| Compound | Space group | Functional | Remark | Formation energy [eV/atom] |
|---|---|---|---|---|
| CdSiSbAs | I212121 | DFT (LDA) | doubtful: it includes the strain energy of another functional's geometry | 0.03 |